The Se_I defect (1-fold site) in TeI4 (P-1, triclinic) (1-in-24 replacement) was studied in SOGGA, where its largest spin moment on one atom equals 0.165 μB. Fe15Co (Pm-3m, cubic) was studied in r2SCAN, where its lattice constant a equals 5.725 Å. Within PBEsol, ordered Sr0.5Ca0.5CuP (P-3m1, trigonal) (remark: doubtful: the average over energy may be far from the value at the Fermi level itself, and can even change the other way) is found to have a density of states within about 0.4 eV of the Fermi level of 0.182 states/eV per atom. The Ag_Mg defect in MgCu2 (P63/mmc, hexagonal) (1-in-12 replacement) was studied in r2SCAN, where its lattice constant a equals 4.922 Å, its lattice constant c equals 7.994 Å, its mean distance from the doped site to its 16 nearest neighbours equals 2.899 Å and its change in volume per atom equals -0.407 %. Sc3NO3 (P21/m, monoclinic) was studied in MACE-MPA-0 (machine-learned potential), where its lowest optical phonon at the zone centre (negative if imaginary) equals 106.7 cm⁻¹. Within r2SCAN, Y6CoSn2 (P31m, trigonal) is found to have a lattice constant a of 8.279 Å and a lattice constant c of 4.125 Å. Within rev-vdW-DF2, the Ag_Te defect (next to 3 As) in Ge2As2Te5 (P-3m1, trigonal) (1-in-20 replacement) is found to have a calculated gap between filled and empty levels of 0.000 eV. Ag2Ga4As2SeS3 (C2) was studied in PBEsol, where its energy of formation equals -0.40 eV per atom.